With DFT-HSE06, we obtain for a calcium–hydrogen defect pair (Ca(Zr)–H(i)) in monoclinic zirconium oxide (P21/c) (charge 0, spin 1/2, about C1 symmetry, nucleus: Zr with 7 O at 2.05 to 2.32 Å, 2.14 Å from the atom with the most spin) (remark: this charge is never the stable one; the isotropic part lacks core polarization) a ⁹¹Zr anisotropic hyperfine coupling constant b (A∥ = a + 2b) of 0.47 MHz. With r2SCAN on HSE06 geometries, we obtain for Rh on Hf's site in HfZrO4 (Pc) (polar orthorhombic phase, Hf and Zr in alternate (001) planes, charge -2, spin 1/2, about C1 symmetry, nucleus: Zr with 7 O at 1.96 to 2.29 Å, 3.49 Å from the atom with the most spin) (remark: hardly checked against measurements for such a metal; the isotropic part lacks core polarization; in a test radical the isotropic part was over 25% off the all-electron value) a ⁹¹Zr anisotropic hyperfine coupling constant b (A∥ = a + 2b) of -0.51 MHz.